At the r²SCAN+U level, NiBaO₂ [Cmcm] shows a pressure coefficient of the highest-frequency mode of 4.1 cm-1/GPa, a mode Grüneisen parameter γ of the highest optical phonon of 0.58, a min. Grüneisen γ (modes ≥ 50 cm-1) of -0.09 and a B0 of 84 GPa.
At the DFT-r2SCAN level, ThCr2Si2-type LaCo2P2 [I4/mmm] shows a pressure coefficient of the highest-frequency mode of 3.8 cm-1/GPa, a mode Grüneisen parameter γ of the highest optical phonon of 1.20, a min. Grüneisen γ (modes ≥ 50 cm-1) of 0.9 and a B0 of 120 GPa.
According to r²SCAN+U, PdNi₂O₄ [Cmmm] has a pressure coefficient of the highest-frequency mode of 1.3 cm-1/GPa, a mode Grüneisen parameter γ of the highest optical phonon of 0.31, a min. Grüneisen γ (modes ≥ 50 cm-1) of 0.3 and a B0 of 141 GPa.
At the r²SCAN+rVV10 level, Mg5TeSe4 [I-4m2] shows a pressure coefficient of the highest-frequency mode of 6.7 cm-1/GPa, a mode Grüneisen parameter γ of the highest optical phonon of 0.98, a min. Grüneisen γ (modes ≥ 50 cm-1) of -1.3 and a B0 of 48 GPa.